Simulation summary

With GGA-PBEsol, we obtain for cubic O₃PbTi (external pressure of 4 GPa) (remark: doubtful) a mean electron effective mass of 0.63 m_e. Calculations on CaGaGeH (P3m1, #156) with revPBE yield a mean electron effective mass of 0.22 m_e.